Calculated properties

When ordered Be<sub>3</sub>Zn<sub>0.5</sub>Cd<sub>0.5</sub>O<sub>4</sub> (space group Imm2) is calculated with HSE03 (remark: doubtful: it includes the strain energy of another functional's geometry), the energy of mixing from Be3ZnO4 and Be3CdO4 in the Amm2 structure is 16.58 meV/atom.